Computed values

mBEEF run on Zr4Te3Se (Pm) (remark: doubtful: the cell and its end members may not have kept one structure) finished: mixing enthalpy with respect to Pnma ZrTe and Pnma ZrSe = 17.52 meV atom⁻¹